| formula | symmetry | system | method | remark | result |
|---|---|---|---|---|---|
| MgPb2SnSe4 | P-1 | neutral Se vacancy (next to 2 Mg, 3 Pb and 1 Sn), 32-atom cell, from the pure elements | r2SCAN+rVV10+SOC | doubtful: it includes the strain energy of another functional's geometry | E_f 2.43 eV |
| rhombohedral Sc2GeSe | R-3m, No. 166 | neutral vacant selenium site, 28 atoms per supercell | DFT (PBEsol) | - | DOS near EF (about ±0.4 eV) 0.407 states/eV per atom |
| ZrAgAl | Cmcm | (110) surface, 9.1 Å film | r2SCAN-L | doubtful: it includes the strain energy of another functional's geometry | surface energy σ 1.66 J/m² |
| CuIn2AsS2 | I-4m2 | (100) surface, 6.1 Å film | r2SCAN+D3(BJ) | - | theoretical VBM–CBM gap 0.00 eV |
| Ru3Co2Ni | P3m1 | (11-20) surface, 7.9 Å film | HSE06 hybrid DFT | doubtful: it includes the strain energy of another functional's geometry | surface energy σ 2.58 J/m² |
| (100) monoclinic Mo8Nb2Hf surface | C2/m, No. 12 | 7.8 Å thick | DFT (PBEsol) | - | surface energy σ 3.30 J/m² |
| NbV2Ga2 | C2/m | - | DFT (PBEsol) | - | B0 164 GPa |
| (100) orthorhombic MoYN3 surface | Ama2, No. 40 | 5.6 Å thick | HSE06 hybrid DFT | - | VBM depth below vacuum 4.84 eV |
| anticotunnite lithia | - | substitutional phosphorus on the oxygen site, P doping level: 6.25% | r2SCAN meta-GGA | - | cell spin magnetic moment 1 μ_B; largest on-site spin moment 0.401 μ_B |
| ZrSn3Se8 | P2/m | sheet, 1 layer | r2SCAN+D3(BJ) | - | VBM depth below vacuum 6.19 eV |
| trigonal TiZrHf4N6 | P3, No. 143 | neutral titanium-on-hafnium antisite defect (site 1 of 2), 36 atoms per supercell | r2SCAN meta-GGA | - | mean radial displacement of the defect's first coordination shell (positive outward) -0.024 Å; maximum atomic displacement in the host lattice 0.029 Å |
| zinc aluminate spinel | - | substitutional platinum on the zinc site, substituted fraction x = 1/4 | r2SCAN meta-GGA | - | theoretical energy gap between occupied and unoccupied states 0.466 eV |